Relaxed structures from a DFT study of C on Si's site near the interface of SiO2 on 4H-SiC(1-100)

They can include metastable forms and reference structures, such as a clean host or a free molecule. Learned potentials proposed many of the starting structures, and made any amorphous part.

A periodic cell (C81H4O69Si111, charge +1, net moment 1 μB), relaxed in r2SCAN:
265
Lattice="12.3112 0 0 0 10.0772 0 -0.1149 0.7693 25.09" pbc="T T T"
C 4.621 7.194 0.146
Si 7.633 5.171 0.182
Si 4.541 5.279 0.164
C 7.77 7.075 0.208
C 1.505 7.186 0.236
H 3.054 10.035 0.177
Si 10.764 5.148 0.34
Si 1.493 5.296 0.312
C 10.753 7.042 0.36
Si 6.111 2.695 1.139
Si 3.042 2.785 1.119
C 9.167 4.545 1.123
C 6.088 4.578 1.052
Si 3.073 7.765 1.124
Si 6.175 7.775 1.053
Si -0.001 2.655 1.159
Si 9.2 2.701 1.225
C 0.003 4.541 1.174
C 3.05 4.679 1.182
Si 9.228 7.762 1.195
Si 12.295 7.764 1.176
C 3.06 9.633 1.2
C 12.25 9.642 1.192
C 6.182 9.658 1.162
C 9.208 9.656 1.18
Si 1.515 0.197 2.04
Si 4.609 0.206 2.023
C 1.544 2.09 2.033
C 4.567 2.104 2.008
Si 7.68 0.192 2.089
Si 10.739 0.189 2.094
C 7.649 2.089 2.072
C 10.758 2.084 2.074
Si -0.011 5.203 2.946
Si 6.127 5.218 2.872
Si 9.198 5.214 2.911
Si 3.064 5.252 2.944
C -0.008 7.104 2.941
C 3.074 7.14 2.917
C 6.165 7.118 2.855
C 9.225 7.11 2.949
Si 1.532 2.708 3.816
Si 4.589 2.711 3.799
Si 7.669 2.707 3.83
Si 10.759 2.704 3.834
C 1.531 4.597 3.842
C 4.604 4.601 3.809
C 7.662 4.595 3.803
C 10.745 4.591 3.817
Si 1.535 7.748 3.819
Si 7.681 7.736 3.809
Si 10.766 7.733 3.834
Si 4.622 7.753 3.782
C 1.52 9.636 3.825
C 4.614 9.642 3.81
C 7.686 9.624 3.85
C 10.754 9.622 3.856
Si -0.012 0.185 4.721
Si 3.067 0.184 4.701
Si 6.143 0.187 4.711
Si 9.221 0.181 4.733
C -0.011 2.082 4.714
C 3.063 2.081 4.707
C 6.13 2.081 4.7
C 9.217 2.079 4.723
Si 1.528 5.225 5.614
Si 4.609 5.226 5.583
Si 7.678 5.224 5.583
Si 10.757 5.223 5.593
C 1.539 7.12 5.608
C 4.621 7.123 5.578
C 7.686 7.117 5.593
C 10.766 7.115 5.613
Si -0.014 2.704 6.484
Si 3.063 2.704 6.476
Si 6.143 2.702 6.465
Si 9.228 2.703 6.493
C -0.022 4.593 6.498
C 3.074 4.595 6.503
C 6.14 4.59 6.473
C 9.223 4.592 6.485
Si -0.003 7.74 6.493
Si 3.085 7.741 6.486
Si 6.154 7.743 6.476
Si 9.225 7.74 6.488
C -0.01 9.629 6.503
C 3.069 9.629 6.489
C 6.151 9.63 6.492
C 9.23 9.628 6.511
C 4.609 2.077 7.345
C 1.517 2.078 7.366
C 7.684 2.076 7.369
C 10.768 2.083 7.401
Si 1.528 10.26 7.377
Si 4.609 10.258 7.364
Si 7.691 10.26 7.376
Si 10.769 10.264 7.395
Si 6.143 5.219 8.238
Si -0.022 5.22 8.276
Si 3.078 5.22 8.287
Si 9.232 5.221 8.26
C 0 7.114 8.276
C 3.096 7.115 8.288
C 6.168 7.113 8.259
C 9.23 7.116 8.276
Si 1.51 2.695 9.132
Si 4.613 2.702 9.096
Si 7.685 2.7 9.133
C 7.681 4.588 9.106
C 4.62 9.613 9.146
Si 10.778 2.703 9.185
C 1.514 4.585 9.158
C 4.632 4.594 9.186
C 10.75 4.592 9.208
Si 1.543 7.739 9.156
Si 4.654 7.731 9.163
Si 7.695 7.742 9.157
Si 10.771 7.739 9.156
C 1.526 9.625 9.164
C 7.7 9.627 9.165
C 10.776 9.632 9.184
C 3.074 2.044 9.931
C 6.133 2.065 9.988
C 9.22 2.074 10.046
Si 3.078 10.225 10.023
Si 6.15 10.265 10.005
C 0.009 2.093 10.114
Si 0.001 10.267 10.084
Si 9.239 10.259 10.057
Si 7.664 5.22 10.844
Si 1.509 5.232 10.924
C 1.557 7.122 10.94
C 10.774 7.132 10.934
Si 4.671 5.212 11
Si 10.759 5.247 11.002
C 4.715 7.115 10.988
C 7.702 7.12 10.975
Si 3.053 2.697 11.627
Si 6.089 2.659 11.742
Si 9.241 2.679 11.814
C 3.056 4.585 11.764
C 9.14 4.58 11.8
Si 3.133 7.692 11.806
Si 0.001 7.753 11.803
Si 9.262 7.755 11.838
C 3.092 9.563 11.818
C 6.161 9.685 11.801
Si 0.01 2.752 11.926
C 6.237 4.535 11.865
C -0.024 4.645 11.932
Si 6.231 7.842 11.854
C -0.001 9.617 11.878
C 9.242 9.659 11.885
C 4.533 2.089 12.62
C 1.626 2.039 12.659
C 7.641 2.096 12.678
C 10.761 2.085 12.718
Si 1.574 10.211 12.704
Si 4.591 10.284 12.678
Si 7.679 10.291 12.684
Si 10.796 10.289 12.786
O 8.728 5.035 13.151
O 3.311 6.918 13.263
O -0.037 7.106 13.307
O 9.245 7.403 13.428
Si 7.169 4.482 13.516
Si 2.989 5.326 13.475
Si 0.08 5.509 13.622
H 10.702 2.461 13.75
O 6.505 7.688 13.687
O 7.418 2.88 13.898
O 2.122 2.504 13.966
H 4.648 9.815 14.081
Si 3.76 2.763 14.153
O 1.559 5.238 14.206
O 1.692 9.696 14.235
O 7.582 9.607 14.258
O 3.987 4.387 14.358
O 10.818 9.865 14.357
C 7.162 8.409 14.539
O 6.52 5.14 14.789
O 11.367 5.097 14.798
O 4.206 2.051 15.506
O 7.345 7.996 15.748
Si 1.696 8.99 15.689
O 2.713 7.717 15.767
Si 11.106 9.421 15.885
O 0.157 8.541 15.989
Si 6.047 5.146 16.335
O 10.95 3.117 16.448
Si 11.307 4.699 16.368
O 9.786 8.673 16.432
O 5.03 6.406 16.454
O 11.352 0.606 16.845
Si 3.923 7.505 16.844
O 2.231 10.091 16.764
Si 4.168 2.818 16.938
O 5.446 3.785 16.965
O 2.911 3.818 17.091
O 0.427 4.918 17.127
O 7.443 5.218 17.088
O 10.128 5.516 17.106
Si 8.364 8.452 17.132
O 4.571 9.008 17.081
Si 11.613 2.044 17.469
O 0.866 2.398 17.677
Si 3.544 10.134 17.731
Si 1.485 3.894 17.833
O 4.147 1.55 17.948
Si 8.74 5.561 17.934
O 7.7 9.734 17.885
O 3.212 7.079 18.235
O 8.469 7.189 18.152
O 10.971 2.2 18.932
O 8.802 4.438 19.12
O 3.15 9.576 19.197
O 1.757 4.297 19.37
Si 7.971 10.245 19.459
Si 3.297 7.999 19.574
O 9.53 9.767 19.569
O 7.865 1.825 19.742
O 4.785 7.763 20.145
Si 8.511 3.301 20.29
O 11.647 8.167 20.356
O 6.958 9.345 20.401
Si 11.225 2.195 20.536
O 2.042 7.601 20.477
Si 10.611 9.384 20.721
Si 1.171 4.336 20.879
O 11.453 0.663 21.018
O 0.159 3.082 21.038
Si 6.087 8.09 21.044
O 9.854 2.855 21.083
O 0.352 5.735 21.056
Si 0.567 7.345 21.079
O 6.939 6.717 21.215
O 7.731 4.214 21.415
O 2.416 4.149 21.935
O 9.615 8.998 21.926
Si 7.781 5.676 22.152
O 9.23 6.439 22.343
O 5.492 8.375 22.51
O 0.598 7.901 22.582
Si 9.356 7.908 23.062
O 2.937 8.959 23.104
Si 2.742 4.508 23.482
Si 1.407 8.792 23.64
Si 4.475 8.939 23.609
O 4.096 5.418 23.744
O 7.297 5.491 23.703
O 0.776 10.309 23.679
O 4.962 10.505 23.747
O 7.653 0.902 23.859
O 10.503 0.878 23.886
O 1.461 5.426 23.903
O 7.984 8.251 23.905
H 10.709 5.498 24.021
O 10.638 8.144 24.033
Si 11.993 1.043 24.561
Si 6.178 1.121 24.556
Si 9.079 1.209 24.599
O 2.864 3.263 24.562
O 5.971 2.731 24.75
O -0.081 2.662 24.768
O 9.088 2.831 24.814

A periodic cell (C81H4O69Si111, charge +2), relaxed in r2SCAN:
265
Lattice="12.3112 0 0 0 10.0772 0 -0.1149 0.7693 25.09" pbc="T T T"
C 4.634 7.193 0.14
Si 7.627 5.15 0.16
Si 4.539 5.276 0.154
C 7.798 7.059 0.171
C 1.503 7.187 0.231
H 3.056 10.038 0.171
Si 10.757 5.127 0.324
Si 1.494 5.297 0.303
C 10.748 7.025 0.328
C 6.088 4.579 1.048
Si 6.11 2.694 1.135
Si 3.042 2.788 1.111
C 9.165 4.543 1.119
Si 3.073 7.771 1.128
Si 6.17 7.786 1.072
Si -0.002 2.655 1.152
Si 9.197 2.696 1.223
C 0.001 4.546 1.169
C 3.051 4.682 1.179
Si 9.226 7.788 1.218
Si 12.302 7.78 1.182
C 3.063 9.637 1.194
C 12.249 9.649 1.186
C 6.189 9.659 1.157
C 9.211 9.662 1.174
Si 1.516 0.203 2.04
Si 4.608 0.211 2.025
C 1.545 2.095 2.028
C 4.567 2.107 2.004
Si 7.678 0.199 2.095
Si 10.743 0.198 2.098
C 7.649 2.09 2.071
C 10.758 2.089 2.071
Si -0.014 5.206 2.943
Si 6.126 5.22 2.871
Si 9.196 5.213 2.908
Si 3.063 5.255 2.942
C -0.013 7.108 2.935
C 3.075 7.144 2.914
C 6.169 7.12 2.855
C 9.225 7.112 2.94
Si 1.531 2.712 3.815
Si 4.588 2.714 3.799
Si 7.669 2.71 3.832
Si 10.758 2.708 3.836
C 1.529 4.602 3.839
C 4.604 4.605 3.806
C 7.662 4.599 3.801
C 10.743 4.597 3.815
Si 7.677 7.745 3.823
Si 10.768 7.742 3.845
Si 1.535 7.754 3.824
Si 4.618 7.76 3.791
C 1.52 9.641 3.82
C 4.616 9.646 3.806
C 7.688 9.628 3.849
C 10.754 9.627 3.854
Si -0.012 0.191 4.727
Si 3.067 0.19 4.705
Si 6.141 0.193 4.717
Si 9.221 0.188 4.742
C -0.011 2.087 4.711
C 3.063 2.086 4.704
C 6.13 2.085 4.698
C 9.217 2.084 4.722
Si 1.526 5.23 5.616
Si 4.609 5.231 5.586
Si 7.678 5.229 5.589
Si 10.755 5.228 5.598
C 1.538 7.124 5.605
C 4.622 7.127 5.577
C 7.688 7.12 5.594
C 10.765 7.119 5.612
Si -0.015 2.709 6.487
Si 3.062 2.709 6.478
Si 6.143 2.708 6.469
Si 9.228 2.708 6.498
C -0.023 4.597 6.498
C 3.073 4.6 6.5
C 6.14 4.595 6.473
C 9.222 4.597 6.486
Si -0.004 7.746 6.501
Si 3.084 7.745 6.492
Si 6.153 7.749 6.484
Si 9.225 7.746 6.499
C -0.009 9.633 6.501
C 3.07 9.634 6.487
C 6.152 9.635 6.491
C 9.231 9.633 6.511
C 4.608 2.081 7.344
C 1.518 2.081 7.365
C 7.683 2.081 7.367
C 10.769 2.087 7.4
Si 1.528 10.264 7.383
Si 4.609 10.262 7.37
Si 7.691 10.265 7.383
Si 10.77 10.268 7.401
Si 6.143 5.226 8.244
Si -0.023 5.227 8.282
Si 3.077 5.225 8.291
Si 9.231 5.228 8.267
C -0.002 7.119 8.277
C 3.097 7.119 8.286
C 6.17 7.119 8.259
C 9.231 7.121 8.278
Si 1.511 2.699 9.135
Si 4.612 2.707 9.099
Si 7.683 2.707 9.135
C 7.68 4.595 9.11
C 4.621 9.617 9.145
Si 10.78 2.709 9.187
C 1.513 4.588 9.159
C 4.631 4.598 9.186
C 10.748 4.597 9.213
Si 1.543 7.743 9.162
Si 4.655 7.734 9.17
Si 7.698 7.746 9.172
Si 10.768 7.743 9.171
C 1.527 9.629 9.163
C 7.702 9.633 9.163
C 10.778 9.636 9.182
C 3.073 2.047 9.932
C 6.132 2.069 9.985
C 9.219 2.081 10.039
Si 3.078 10.227 10.028
Si 6.152 10.267 10.009
C 0.008 2.096 10.113
Si 0.001 10.268 10.089
Si 9.241 10.262 10.061
Si 1.509 5.237 10.928
Si 7.658 5.233 10.852
C 1.558 7.126 10.939
C 10.772 7.136 10.942
Si 4.668 5.217 11.006
Si 10.761 5.255 11.013
C 4.717 7.12 10.989
C 7.708 7.128 10.977
Si 3.052 2.7 11.631
Si 6.082 2.662 11.74
Si 9.246 2.671 11.805
C 3.054 4.588 11.766
C 9.127 4.575 11.814
Si 3.133 7.694 11.809
Si -0.002 7.755 11.81
C 3.094 9.566 11.817
C 6.164 9.689 11.799
Si 0.012 2.756 11.928
C 6.234 4.536 11.868
C -0.024 4.647 11.936
Si 6.24 7.841 11.863
Si 9.265 7.76 11.905
C 0 9.619 11.879
C 9.246 9.679 11.865
C 4.531 2.09 12.621
C 1.626 2.038 12.663
C 7.632 2.097 12.681
C 10.759 2.09 12.714
Si 1.575 10.21 12.709
Si 4.594 10.284 12.681
Si 7.691 10.282 12.679
Si 10.792 10.288 12.788
O 8.731 4.955 13.162
O 3.31 6.919 13.263
O -0.021 7.109 13.311
Si 7.156 4.471 13.524
Si 2.988 5.329 13.481
O 9.243 7.426 13.45
Si 0.08 5.513 13.63
H 10.696 2.468 13.745
O 6.507 7.678 13.67
O 7.407 2.858 13.895
O 2.121 2.504 13.966
H 4.651 9.813 14.083
Si 3.759 2.763 14.16
O 1.558 5.234 14.21
O 7.588 9.6 14.245
O 1.706 9.69 14.234
O 3.986 4.387 14.359
O 10.833 9.897 14.362
C 7.196 8.387 14.515
O 6.508 5.125 14.795
O 11.365 5.09 14.795
O 4.207 2.049 15.509
O 7.367 7.974 15.724
Si 1.702 8.982 15.689
O 2.72 7.71 15.771
Si 11.113 9.418 15.881
O 0.163 8.535 15.979
Si 6.046 5.137 16.346
O 10.958 3.105 16.44
Si 11.31 4.69 16.364
O 9.797 8.667 16.429
O 5.035 6.4 16.471
O 2.233 10.084 16.765
O 11.362 0.592 16.859
Si 4.169 2.811 16.945
Si 3.924 7.498 16.853
O 5.448 3.776 16.977
O 2.913 3.813 17.096
O 0.43 4.912 17.119
O 7.45 5.201 17.085
O 10.136 5.504 17.11
Si 8.371 8.437 17.11
O 4.572 8.999 17.098
Si 11.617 2.036 17.466
O 0.868 2.393 17.687
Si 3.542 10.128 17.736
Si 1.485 3.89 17.83
Si 8.745 5.554 17.927
O 7.7 9.719 17.865
O 4.147 1.542 17.954
O 8.471 7.181 18.143
O 3.207 7.073 18.244
O 10.965 2.202 18.928
O 8.802 4.437 19.122
O 3.141 9.573 19.204
O 1.748 4.302 19.368
Si 7.966 10.237 19.431
Si 3.286 7.997 19.577
O 9.525 9.761 19.558
O 7.861 1.815 19.721
O 4.768 7.759 20.169
Si 8.507 3.286 20.27
O 11.642 8.16 20.354
O 6.959 9.337 20.386
Si 11.219 2.194 20.528
O 2.038 7.603 20.496
Si 10.612 9.385 20.698
Si 1.161 4.332 20.872
O 11.45 0.661 21.014
O 0.149 3.081 21.043
Si 6.087 8.09 21.03
O 9.842 2.841 21.081
O 0.346 5.733 21.07
Si 0.56 7.341 21.078
O 6.941 6.715 21.209
O 7.717 4.193 21.404
O 2.41 4.143 21.93
O 9.62 8.993 21.918
Si 7.767 5.652 22.126
O 9.222 6.418 22.337
O 5.527 8.382 22.517
O 0.572 7.904 22.59
Si 9.349 7.889 23.019
O 2.944 8.942 23.1
Si 2.74 4.506 23.469
Si 1.411 8.793 23.626
Si 4.486 8.94 23.593
O 4.094 5.419 23.738
O 7.29 5.481 23.686
O 0.785 10.311 23.68
O 4.956 10.508 23.748
O 7.654 0.896 23.855
O 10.507 0.874 23.883
O 1.462 5.428 23.899
O 8.002 8.255 23.918
H 10.706 5.485 24.002
O 10.596 8.154 24.048
Si 11.998 1.049 24.55
Si 6.178 1.124 24.545
Si 9.081 1.213 24.584
O 2.864 3.266 24.558
O 5.976 2.733 24.747
O -0.083 2.667 24.762
O 9.088 2.832 24.81

A periodic cell (C81H4O69Si111, charge +1, net moment 1 μB), relaxed in r2SCAN:
265
Lattice="12.3112 0 0 0 10.0772 0 -0.1149 0.7693 25.09" pbc="T T T"
C 4.606 7.189 0.148
Si 7.624 5.161 0.178
Si 4.528 5.275 0.169
C 7.76 7.066 0.204
C 1.49 7.179 0.23
H 3.034 10.03 0.177
Si 10.749 5.139 0.344
Si 1.478 5.289 0.308
C 10.744 7.032 0.368
C 6.075 4.573 1.048
Si 6.162 7.77 1.049
Si 6.095 2.689 1.139
Si 3.026 2.779 1.125
C 9.152 4.537 1.125
Si 3.055 7.76 1.123
Si 12.294 2.647 1.161
Si 9.184 2.693 1.227
C 12.299 4.532 1.172
C 3.033 4.673 1.182
Si 9.213 7.754 1.195
Si 12.282 7.757 1.178
C 3.042 9.627 1.2
C 9.191 9.649 1.181
C 12.234 9.635 1.194
C 6.166 9.652 1.161
Si 1.497 0.191 2.042
Si 4.592 0.2 2.022
C 1.527 2.084 2.038
C 4.55 2.098 2.009
Si 7.663 0.186 2.09
Si 10.722 0.182 2.096
C 7.632 2.082 2.073
C 10.741 2.077 2.078
Si 3.04 5.247 2.942
Si 6.107 5.213 2.868
Si 9.177 5.207 2.909
Si 12.278 5.196 2.943
C 3.049 7.135 2.916
C 6.144 7.113 2.851
C 9.205 7.103 2.946
C 12.282 7.098 2.939
Si 1.509 2.702 3.822
Si 4.567 2.705 3.8
Si 7.647 2.701 3.832
Si 10.737 2.698 3.838
C 1.504 4.591 3.84
C 4.58 4.595 3.801
C 7.64 4.588 3.798
C 10.723 4.585 3.815
Si 1.507 7.743 3.818
Si 4.598 7.748 3.776
Si 7.66 7.731 3.804
Si 10.745 7.727 3.83
C 1.496 9.632 3.827
C 4.592 9.636 3.808
C 7.665 9.619 3.85
C 10.732 9.616 3.858
Si 3.045 0.18 4.701
Si 6.12 0.181 4.708
Si 9.198 0.176 4.736
Si 12.275 0.18 4.724
C 3.042 2.076 4.712
C 6.108 2.075 4.701
C 9.194 2.073 4.729
C 12.275 2.077 4.723
Si 1.492 5.22 5.609
Si 4.576 5.221 5.572
Si 7.65 5.219 5.576
Si 10.728 5.218 5.589
C 1.498 7.115 5.605
C 4.588 7.118 5.569
C 7.66 7.111 5.586
C 10.739 7.109 5.606
Si 3.038 2.698 6.483
Si 6.116 2.697 6.468
Si 9.198 2.697 6.502
Si 12.267 2.701 6.495
C 3.037 4.588 6.487
C 6.108 4.584 6.455
C 9.194 4.586 6.478
C 12.254 4.59 6.503
Si 3.044 7.738 6.47
Si 6.125 7.738 6.462
Si 9.201 7.737 6.479
Si 12.268 7.737 6.499
C 3.043 9.627 6.488
C 6.126 9.625 6.488
C 9.204 9.625 6.514
C 12.273 9.625 6.506
C 1.489 2.074 7.375
C 4.588 2.071 7.356
C 7.652 2.069 7.379
C 10.736 2.081 7.423
Si 1.501 10.257 7.379
Si 4.587 10.256 7.362
Si 7.661 10.257 7.378
Si 10.743 10.259 7.401
Si 6.098 5.215 8.211
Si 9.194 5.216 8.248
C 6.133 7.11 8.239
Si 3.028 5.214 8.262
Si 12.242 5.218 8.283
C 3.038 7.111 8.255
C 9.202 7.112 8.259
C 12.254 7.112 8.296
Si 1.479 2.693 9.143
Si 4.593 2.689 9.117
C 4.58 4.578 9.138
C 7.634 4.571 9.064
Si 1.497 7.737 9.149
Si 4.595 7.731 9.111
Si 7.672 7.745 9.126
C 4.597 9.616 9.139
Si 7.645 2.685 9.151
Si 10.741 2.708 9.212
C 1.467 4.582 9.152
C 10.701 4.597 9.224
Si 10.712 7.739 9.183
C 1.496 9.625 9.166
C 7.673 9.631 9.169
C 10.75 9.631 9.192
C 3.043 2.043 9.944
Si 3.056 10.227 10.018
Si 6.123 10.246 10.041
C -0.024 2.094 10.137
C 6.114 2.064 10.063
C 9.181 2.083 10.086
Si -0.024 10.268 10.093
Si 9.218 10.269 10.057
Si 7.619 5.2 10.777
Si 1.448 5.226 10.917
Si 4.58 5.219 10.913
C 1.492 7.12 10.931
C 4.61 7.104 10.869
C 7.683 7.112 10.905
Si 10.674 5.235 11.032
C 10.685 7.128 11.021
Si 3.027 2.697 11.643
C 3 4.585 11.739
Si 6.072 2.733 11.84
C 6.136 4.599 11.791
C 9.026 4.575 11.823
Si 3.088 7.699 11.759
Si 6.13 7.696 11.77
Si -0.04 7.759 11.815
Si 9.15 7.806 11.845
C 3.079 9.57 11.801
C 6.133 9.586 11.841
Si 9.19 2.691 11.868
C 12.223 4.641 11.943
C -0.014 9.62 11.894
C 9.249 9.645 11.853
Si -0.026 2.745 11.958
C 4.504 2.094 12.647
Si 7.684 10.212 12.645
C 1.605 2.046 12.692
Si 1.578 10.219 12.7
Si 4.579 10.268 12.7
C 7.587 2.02 12.813
C 10.717 2.064 12.767
Si 10.789 10.265 12.819
O 8.514 5.169 13.08
O 3.261 6.933 13.212
O 6.324 6.958 13.244
Si 6.841 5.379 13.325
O 12.205 7.116 13.32
Si 2.954 5.346 13.438
Si 0.047 5.518 13.622
O 8.922 7.659 13.669
H 10.664 2.444 13.798
O 2.113 2.5 14.005
O 7.738 2.471 14.055
H 4.61 9.808 14.106
Si 3.751 2.795 14.18
O 1.531 5.259 14.182
O 7.746 9.522 14.219
O 1.761 9.708 14.222
O 3.948 4.428 14.331
O 10.819 9.717 14.378
C 8.289 8.387 14.516
O 6.487 4.861 14.777
O 11.36 5.141 14.83
O 4.292 2.152 15.534
O 2.945 7.766 15.716
O 8.133 7.972 15.727
Si 1.886 9.002 15.667
Si 11.361 9.45 15.903
O 0.365 8.504 15.983
Si 6.192 5.131 16.334
Si 11.434 4.765 16.407
O 11.089 3.192 16.517
O 5.243 6.452 16.46
O 11.788 0.756 16.57
O 2.411 10.123 16.724
Si 4.117 7.542 16.835
O 10.191 8.835 16.819
Si 4.31 2.877 16.986
O 7.646 5.319 16.952
O 5.61 3.82 17.086
O 3.083 3.919 17.136
O 0.59 5.01 17.084
O 4.743 9.043 17.126
O 10.301 5.575 17.209
Si 8.702 8.479 17.291
Si 11.829 2.085 17.433
O 1.039 2.519 17.739
Si 3.689 10.162 17.737
Si 1.645 4.019 17.843
Si 8.863 5.575 17.943
O 7.827 9.705 17.912
O 4.273 1.585 17.969
O 3.33 7.102 18.186
O 8.651 7.188 18.273
O 11.112 1.996 18.865
O 8.816 4.403 19.074
O 3.228 9.589 19.181
O 1.882 4.441 19.378
Si 3.346 8.003 19.542
Si 8.014 10.239 19.49
O 9.576 9.783 19.621
O 7.892 1.815 19.759
O 4.809 7.752 20.169
Si 8.565 3.288 20.266
O 11.673 8.162 20.345
O 2.059 7.601 20.403
O 6.989 9.333 20.414
Si 11.319 2.147 20.468
Si 10.662 9.381 20.756
O 0.248 3.074 20.909
Si 1.229 4.36 20.856
O 9.954 2.851 20.972
O 11.518 0.651 21.065
O 0.378 5.736 21.063
Si 0.601 7.344 21.052
Si 6.113 8.079 21.061
O 6.961 6.7 21.225
O 7.815 4.2 21.411
O 2.436 4.139 21.943
O 9.654 8.993 21.948
Si 7.816 5.662 22.152
O 9.257 6.435 22.347
O 5.514 8.366 22.528
O 0.629 7.905 22.553
Si 9.379 7.899 23.072
O 2.94 8.957 23.102
Si 2.74 4.501 23.491
Si 1.409 8.791 23.636
Si 4.476 8.931 23.608
O 7.315 5.473 23.698
O 0.77 10.304 23.685
O 4.954 10.5 23.744
O 4.091 5.413 23.751
O 7.641 0.895 23.859
O 10.491 0.868 23.891
O 1.453 5.415 23.901
O 8.002 8.243 23.907
H 10.692 5.488 24.025
O 10.661 8.13 24.042
Si 11.981 1.034 24.564
Si 6.166 1.117 24.556
Si 9.066 1.201 24.601
O 2.854 3.255 24.569
O -0.095 2.654 24.77
O 5.958 2.727 24.75
O 9.075 2.823 24.817
